{"formula": "surface reaction MoI4* + H* → MoI3* + HI* on the Si-terminated (112) surface of tetragonal MoSi2", "xc": "rev-vdW-DF2", "remark": "close to its periodic image, so may depend on the cell's size; further bonds break past the saddle", "Mo-I distance in the transition state (breaking bond) [Å]": 4.69, "I-H distance in the transition state (forming bond) [Å]": 1.80, "magnitude of the transition state's imaginary frequency (rigid slab) [cm-1]": 95, "net Bader charge on the adsorbate in the transition state [e]": -0.58, "zero-point correction to the forward barrier [eV]": -0.10}